First-principles data

* RuNb2 in P-3m1, no. 164, under 4 GPa pressure: r2SCAN+D3(BJ) calculated electronic band gap 0.00 eV